Simulation summary

When an MFM capacitor at V = 0 (film: Pca21 Hf₀.₅Zr₀.₅O₂ (001), both electrodes: W (110)) (8 cation planes thick, ordered alloy, bcc W strained to fit the film, abrupt single-domain model, polarization counted from cubic fluorite, with Hf in place of all the outermost cations at its top interface, polarized toward the top interface) is calculated with HSE06 band edges on the r2SCAN+rVV10 line-up (remark: this method missed its lab check), the electron SBH at the interface on the tail side of the polarization vector is 1.95 eV, the electron Schottky barrier height with polarization pointing toward the interface is 2.41 eV, the φBp at the interface where P points from the electrode into the film is 3.82 eV and the hole injection barrier at the electrode to which the polarization points is 3.37 eV.
We ran HSE06 on r2SCAN geometries on an O atom (bonded to 1 In, 1 Ga and 1 Zn; 2.95 Å from the defect) at an O vacancy holding one H (charge -1; as H on metal; the missing O was bonded to 2 In, 1 Ga and 1 Zn; nearest metals In at 2.0 Å, In at 2.2 Å, Zn at 2.5 Å, Ga at 3.0 Å and Zn at 3.1 Å) in amorphous indium gallium zinc oxide with an atomic ratio of In:Ga:Zn = 2:1:3 (remark: such values missed their lab check; a learned potential made the glass; metals trap two of the electrons, and in HSE06 such forms are almost never as stable as charge +1) and found that its ¹⁷O quadrupolar coupling constant C_Q is 5.67 MHz.
When an O atom (bonded to 4 In and 1 Zn; 3.34 Å from the defect) at an O vacancy holding two H (charge +2; as one H on metal and a hydroxyl; the missing O was bonded to 2 In and 1 Zn; nearest metals Zn at 1.8 Å, In at 2.2 Å, In at 2.5 Å, In at 3.4 Å and In at 3.4 Å) in a-In-Zn-O (cation ratio In:Zn = 5:1) is calculated with DFT (r2SCAN) (remark: not checked against measurements; a learned potential made the glass; without the cell's charged background, about 0.2 eV higher per unit of positive charge; with the core hole its sign may differ), the O 1s BE shift (initial state only) vs. mean O BE of the defect-free film is 0.36 eV and the O 1s binding energy shift in the initial-state approximation, relative to the same atom without the defect is 0.18 eV.
When a shorted capacitor of tetragonal (P4mm) PbZr0.5Ti0.5O3 (001) between TiC(001) electrodes (17 cation planes thick, ending in PbO, ordered alloy, rock-salt TiC strained to fit the film, abrupt single-domain model) is calculated with r2SCAN+rVV10 (remark: not checked against measurements), the electrode ε2 (lower principal value, matched to film, tensile +) is -7.7 % and the major principal strain imposed on the electrode to fit the film (positive in tension) is -7.7 %.
When the gas-phase reaction of NiCl₂ with SiH₂Cl₂ giving the oxidative-addition product NiH(SiHCl₂)Cl₂ is calculated with ωB97M-V//ωB97X-D3(BJ) (remark: this method missed its lab check on transition metals' reaction enthalpies; spin-contaminated; a species has a lower, rearranged form; a species is a high-lying singlet, not what would really form), the enthalpy change from reactants to products at 298 K is 183.3 kJ/mol, the Gibbs free energy of the products relative to the reactants at 100 °C and 1 bar is 233.9 kJ/mol, the Gibbs free energy of the products relative to the reactants at 200 °C and 1 bar is 248.0 kJ/mol, the Gibbs free energy of the products relative to the reactants at 300 °C and 1 bar is 262.1 kJ/mol and the Gibbs free energy of the products relative to the reactants at 400 °C and 1 bar is 276.0 kJ/mol.
When the gas-phase dissociation FeCpMe(CO)2⁺ → FeMe(CO)2⁺ + Cp is calculated with ωB97M-V//ωB97X-D3(BJ) (remark: not checked against measurements; a ground state's spin is unsure), the dissociation energy (T = 0 K) is 3.20 eV.
We ran hybrid DFT (HSE06) on Mn on Al's site in alpha-Al2O3 (R-3c) (charge 0, spin 2, about C1 symmetry, nucleus: O with 3 Al at 1.83 to 1.94 Å and 1 Mn at 1.96 Å, 1.96 Å from the atom with the most spin) and found that its p-projected spin magnetization within the atom's PAW sphere is 0.037 electrons.
We ran DD-PBE0 on HSE06 geometries on Hg on Si's site in zinc-blende SiGe (F-43m) (an ordered alloy, charge +1, spin 3/2, about Td symmetry, nucleus: Ge with 4 Si at 2.40 Å, 6.08 Å from the atom with the most spin, mean of 12 alike) (remark: the ground state is unsure; probably depends on the cell's size; sensitive to the k-mesh) and found that its spin-up minus spin-down electron count in the atom's Voronoi cell is 0.032 electrons.
When solid Mg(C6H8B)2 (C6H8B has SMILES CB1C=C[CH-]C=C1) (molecular solid, space group: P21/c, formula units per primitive cell: 2) is calculated with rev-vdW-DF2 (remark: this method missed its lab check on differences between like compounds; melting and decomposition are ignored; this method overstates metal-organics' vapor pressures, on average over tenfold; a very soft mode may overstate the entropy and pressure; this functional's sublimation energies depend on the pseudopotentials), the decimal logarithm of the saturated vapour pressure in Pa at 25 °C is -0.1, the decimal logarithm of the saturated vapour pressure in Pa at 75 °C is 2.3, the decimal logarithm of the saturated vapour pressure in Pa at 125 °C is 4.0 and the T_subl at p_sat = 1 Torr is 345 K.
When Ge on Si's site next to interstitial Na in alpha-quartz SiO2 (P3221) (net spin 0 μB at charge +1 and 1 μB at charge 0, in a metastable form at charge 0) is calculated with r2SCAN + one-dimensional multiphonon theory with HSE06 coupling (remark: one charge is never the lowest (negative U); from an extrapolated curve; near or past the s-wave limit, so it only shows fast capture; such values missed their lab check badly, and real capture can be far faster), the σn(T = 300 K) for direct multiphonon capture of an electron at a defect of charge +1 is 7.4e-13 cm².
When the reaction Hf-N + H2 → Hf-H + H-N of one molecule with one Hf-N bond in amorphous Hf2Si2O5N2 (at one 2.46 Å bond picked as typical, with the attacked Hf bonded to 5 O and 3 N, and the leaving N to 1 Si and 3 Hf at angles of 94°, 94° and 127° to the bond) is calculated with r2SCAN+rVV10 (remark: a learned potential made the glass), the ZPE correction to the energy of the unreacted molecule next to the bond (relative to the free gas and bare glass) is 0.18 eV.
When a polar tetragonal (P4mm) PbTiO₃(001) slab between the (001) faces of two short-circuited aluminum electrodes (16 cation layers, TiO₂ below, PbO above, fcc Al lattice-matched to the film, abrupt interfaces, monodomain) is calculated with PBEsol on r2SCAN+rVV10 geometries (remark: not checked against measurements; carriers spilled into the film in r2SCAN+rVV10, so barriers and fields reflect a pinned band edge, not the interface; an electrode reconstructed; sensitive to the k-mesh), the difference in average electron barrier height of the two interfaces (polarization up minus down) is 0.20 eV.
When a Ga atom (bonded to 5 O; 3.36 Å from the defect) at an O vacancy holding one H (charge -1; as H on metal; the missing O was bonded to 3 Ga and 1 Zn; nearest metals Ga at 1.6 Å, Ga at 1.7 Å, Ga at 2.3 Å, Zn at 2.6 Å and Ga at 3.4 Å) in a-Ga-Zn-O (cation ratio Ga:Zn = 5:1) is calculated with DFT (r2SCAN) (remark: not checked against measurements; a learned potential made the glass; metals trap two of the electrons; without the cell's charged background, about 0.2 eV higher per unit of positive charge; with the core hole its sign may differ), the Ga 1s BE shift (initial state only) vs. mean Ga BE of the defect-free film is -0.05 eV and the Ga 1s binding energy shift in the initial-state approximation, relative to the same atom without the defect is -0.08 eV.
When Sc_Sr in cubic SrTiO₃ (Pm3̄m, No. 221) is calculated with r2SCAN with HSE06 band edges (remark: a further charge may be stable; this method missed its lab check), the highest stable charge state is 1 e and the lowest stable defect charge state is 0.00 e.
We ran r2SCAN+rVV10 on a top Zr atom (originally bonded to 6 F) carrying 2 Br (the surface has 2 F fewer) on amorphous form of ZrF₄ (cell area 1.39 nm²) (remark: one site of one small amorphous model) and found that its Bader charge q of the zirconium atom is 2.66 e, its Q_Bader(ligands, total) is -1.05 e, its outward shift of the Zr atom is -0.08 angstrom, its shortest Zr–surface bond length is 2.05 angstrom and its remaining surface coordination of the Zr atom, ligands excluded is 5.
We ran PW6B95-D3(BJ)//ωB97X-D3(BJ) on the gas-phase protolysis WO2Cl2 + H2O2 → WO2(OOH)Cl + HCl (remark: the same calculation in ωB97M-V missed its lab check on transition metals' reaction enthalpies) and found that its enthalpy change from reactants to products at 298 K is 11.7 kJ/mol.